Within DD-r2SCANH, a neutral F vacancy (next to 6 F and 3 Y) in YF3 [P-3c1] (24-atom cell) is found to have a calculated maximum bandgap in the neighbourhood of the Fermi energy of 7.433 eV, a calculated E_LUMO − E_HOMO of 3.600 eV, a total spin magnetic moment of the cell of 1 μB and a maximum spin magnetic moment on a single atom of 0.082 μB. Within hybrid DFT (HSE06), the SrAgBi (110) surface [F-43m, #216] (t_film = 7.5 Å) is found to have a calculated E_gap of 0.78 eV. Within hybrid DFT (HSE06), In4AlP2Sb3 [Cm, #8] is found to have a mean atomic volume of 29.7 Å^3/atom. A substitutional Li impurity at the Cd site (Li_{Cd}) in FrCdCl3 [Pm-3m, #221] (1 out of 8) was studied in DFT (r2SCAN), where its lattice constant a equals 5.275 Å, its mean dopant–neighbour distance over the 6 closest atoms equals 2.712 Å and its relative change in mean atomic volume equals -0.555 %. A 2D form of CaZnAsCl [R-3m, #166] (2-layer) was studied in rVV10, where its electron affinity equals 4.23 eV. Within HISS+SOC, a neutral Se antisite on the Te site (Se_{Te}) (site 4 of 6) in a sheet of Bi5SbSe3Te6 (supercell of 30 atoms) (remark: doubtful) is found to have an electron affinity of 5.35 eV. The (111) surface of CrRh3 [Pm-3m] (4.3 Å film) was studied in DFT (PBEsol), where its work function equals 5.07 eV. Within DFT (r2SCAN), a (110) film of MnAl4 (about 9 Å thick ({210} on the underlying cubic axes), with Ga for the outermost Al) is found to have a magnetization M of 0.60 μB per atom. Within TM, a substitutional Pt impurity at the Ga site (Pt_{Ga}) (3-fold site) in iron trigallide [P42/mnm, #136] (doped with 8.33% platinum) (remark: doubtful: the moment doesn't fit the electron count, so bands are partly filled on this k-mesh) is found to have a calculated E_LUMO − E_HOMO of 0.000 eV. Within MACE-MPA-0 (machine-learned potential), a substitutional Se impurity at the S site (Se_{S}) (site 4 of 8) in Ta2WSnS8 [P1, #1] (1 out of 16) (remark: doubtful: it includes the strain energy of another functional's geometry) is found to have a ΔE_sub of 0.22 eV. Within mBEEF, the TbAg2Si2 (100) surface [I4/mmm, #139] (t_film = 4.1 Å) is found to have a magnetization M of 1.17 μB per atom. A substitutional Bi impurity at the Ge site (Bi_{Ge}) (site 2 of 3) in Ge2Si [C2221, #20] (1 out of 32) was studied in hybrid DFT (HSE06), where its calculated maximum bandgap in the neighbourhood of the Fermi energy equals 1.077 eV and its calculated E_LUMO − E_HOMO equals 0.000 eV. A substitutional Zn impurity at the Ga site (Zn_{Ga}) (site 2 of 2) in SrPd2Ga [C2/m, #12] (1 out of 9) was studied in HISS, where its electronic DOS in a window of about ±0.4 eV centered on the Fermi energy equals 0.315 states/eV per atom. A substitutional N impurity at the S site (N_{S}) (3-fold site) in CoS2Cl2 [C2/m, #12] (1 out of 12) was studied in DD-RSH-CAM (remark: doubtful: the cells may be in different spin or electronic states, so their differences needn't come from the stated change), where its calculated maximum bandgap in the neighbourhood of the Fermi energy equals 1.050 eV, its calculated E_LUMO − E_HOMO equals 1.050 eV and its maximum spin magnetic moment on a single atom equals 0.201 μB. Ir2Ni8Zn [C2/m, #12] was studied in DFT (PBEsol), where its B_0 equals 245 GPa. Within DFT (LDA), MoRuIr6Co4 [P-1, #2] is found to have a magnetization M of 0.11 μB per atom.